Computed values

According to RPBE//r2SCAN+rVV10, the reaction O-AlH2(NEtMe2)* + O3 → O-AlH(NEtMe2)(OOOH)* (oxidant's insertion; following O-H* + AlH3(NEtMe2) → O-AlH2(NEtMe2)* + H2; the grafted Al is bonded to one O of the surface) on SiO2(101) surface (α-cristobalite) bearing 4.9 OH/nm² as single silanols (surface cell area 1.63 nm²) (remark: not checked against measurements) has an adsorption energy before reaction (negative if bound) of 0.12 eV, a reaction energy (from the separated reactants to the product) of -3.07 eV and a reaction energy (from the separated reactants to the product, at the best site found) of -3.37 eV.